Computed values

compound & case & method & effective coordination of Lu atoms & average length of bonds to Lu [Å] & effective coordination of Hf atoms & average length of bonds to Hf [Å] & effective coordination of Zr atoms & average length of bonds to Zr [Å] \\
\hline
Lu-substituted polar orthorhombic Hf₀.₅Zr₀.₅O₂ with Lu on 6.25% of cation sites and 1.56% of the O sites vacant to compensate it & polar-phase (111) in-plane lattice, ε∥ = -2%, this phase in its lowest-energy epitaxial orientation, single quasirandom Hf₁₅Zr₁₅Lu₂O₆₃ supercell & r²SCAN+rVV10 & 6.4 & 2.201 & 6.7 & 2.117 & 6.7 & 2.129 \\